First-principles data

DFT (r2SCAN) predicts that an In atom (bonded to 6 O; 3.00 Å from the defect) at interstitial H (charge +1; as a hydroxyl; nearest metals In at 2.5 Å, Ga at 2.5 Å, Zn at 2.5 Å, In at 2.5 Å and In at 3.0 Å) in amorphous-phase InGaZnO4 (remark: such values missed their lab check, which had only other elements; a learned potential made the glass) has a quadrupole coupling C_Q of ¹¹⁵In of -190 MHz and a field-gradient asymmetry η of 0.68.